Computed values

cubic Mg-Ga compound MgGa₂ in Fd-3m, v_Ga[0], 48-atom supercell / r2SCAN / average outward movement of the atoms coordinating the defect site -0.232 Å / largest displacement magnitude among host-lattice atoms 0.267 Å
Si7Ge2Sn5 in Cm, neutral Ge vacancy (next to 1 Si and 3 Sn), 42-atom cell / r2SCAN / average outward movement of the atoms coordinating the defect site -0.411 Å / largest displacement magnitude among host-lattice atoms 0.799 Å
monoclinic Sr-Zn-Ga compound Sr₂ZnGa₂ in C2/m, v_Zn[0], 30-atom supercell / r2SCAN / average outward movement of the atoms coordinating the defect site 0.203 Å / largest displacement magnitude among host-lattice atoms 0.272 Å
hexagonal Mg-Ga compound Mg₇Ga₄ in P-6m2, v_Ga[0] (10-fold site), 33-atom supercell / r2SCAN / average outward movement of the atoms coordinating the defect site -0.090 Å / largest displacement magnitude among host-lattice atoms 0.489 Å